DFT results

Task: estimate the HSEsol result for monoclinic Y3CoC4 [C2/m].
Answer: density of states within about 0.2 eV of the Fermi level 0.194 states/eV per atom